First-principles data

Q: What does PET-OMat-S (machine-learned potential) give for LiCd2Ti6C3 in #8?
A: The polycrystalline shear wave velocity is 3.109 km s⁻¹ and the Debye temperature ΘD from the average sound velocity is 418.0 K.

Task: estimate the DFT (PBEsol) result for CaPbCdO2I2 in Cm.
Answer: polycrystalline shear wave velocity 1.558 km s⁻¹ and Debye temperature ΘD from the average sound velocity 179.7 K

Q: What does DFT (PBEsol) give for AlPTeSe3 in P1?
A: The polycrystalline shear wave velocity is 1.673 km s⁻¹ and the Debye temperature ΘD from the average sound velocity is 184.5 K.

Task: estimate the DFT (PBEsol) result for InGaBAlSb4 in #6.
Answer: polycrystalline shear wave velocity 2.345 km s⁻¹ and Debye temperature ΘD from the average sound velocity 258.4 K

Q: What does DFT (PBEsol) give for K2NaTlI4 in #10?
A: The polycrystalline shear wave velocity is 1.264 km s⁻¹ and the Debye temperature ΘD from the average sound velocity is 122.8 K.

Q: What does DFT (PBEsol) give for Ti2AgAl3 in R-3m?
A: The polycrystalline shear wave velocity is 4.149 km s⁻¹ and the Debye temperature ΘD from the average sound velocity is 542.9 K.

Q: What does PET-OMat-S (machine-learned potential) give for Mg2Zn3S2SeTe2 in Cm?
A: The polycrystalline shear wave velocity is 2.307 km s⁻¹ and the Debye temperature ΘD from the average sound velocity is 259.8 K.

Q: What does DFT (PBEsol) give for CrAuSe4 in P2/m?
A: The polycrystalline shear wave velocity is 1.998 km s⁻¹ and the Debye temperature ΘD from the average sound velocity is 237.7 K.